Calculated properties

According to DFT-r2SCAN, an added Cu atom in a-La₂Hf₂O₇ (charge state -1, averaged over the lowest-energy site in each cell) (remark: this method missed its lab check; a learned potential made the glass) has a distance from Cu to its nearest atom of 2.12 Å.
At the DFT-r2SCAN level, interstitial Cu at the 30° Shockley partial in Si (Fd-3m) (Burgers vector 1/6⟨112⟩, line along ⟨110⟩, glide plane (111), core structure: glide set, with its core atoms paired along the line, one defect per 15.4 Å of line) shows a distance from Cu to its nearest atom (in the bulk, charge +1) of 2.42 Å and a Löwdin charge of Cu (in the bulk, charge +1) of 0.88 e.
According to DFT-r2SCAN, Cu_i in a-SiCN:H ([H] = 21 at.%) (charge state 0, averaged over the lowest-energy site in each cell) (remark: this method missed its lab check; the glass is a bond-switching model; charge or spin leaves the guest in some cells; the guest binds to a flaw of the glass in some cells) has a distance from Cu to its nearest atom of 1.60 Å.
According to DFT-PBEsol, Cu on Rh's site at the 1/2⟨110⟩ 60° dislocation in Rh (Fm-3m) (Burgers vector 1/2⟨110⟩, line along ⟨110⟩, glide plane (111), one defect per 8.0 Å of line) has a distance from Cu to its nearest atom (in the bulk) of 2.67 Å and a Löwdin charge of Cu (in the bulk) of 0.55 e.
At the DFT-PBEsol level, Cu on Ir's site at the 1/2⟨110⟩ edge dislocation in Ir (Fm-3m) (Burgers vector 1/2⟨110⟩, line along ⟨112⟩, glide plane (111), one defect per 9.4 Å of line) shows a distance from Cu to its nearest atom (in the bulk) of 2.7 Å and a Löwdin charge of Cu (in the bulk) of 0.56 e.
According to DFT-r2SCAN, an added Cu atom in a-GeO₂ (charge state +2, averaged over the lowest-energy site in each cell) (remark: this method missed its lab check; a learned potential made the glass) has a distance from Cu to its nearest atom of 1.92 Å.
At the DFT-r2SCAN level, an added Cu atom in a-Si₂N₂O (charge state +2, averaged over the lowest-energy site in each cell) (remark: this method missed its lab check; a learned potential made the glass; the guest binds to a flaw of the glass in some cells) shows a distance from Cu to its nearest atom of 1.94 Å.
At the DFT-r2SCAN level, an extra Cu atom in amorphous AlN (charge -1, mean over cells' lowest sites) (remark: this method missed its lab check; a learned potential made the glass) shows a distance from Cu to its nearest atom of 1.99 Å.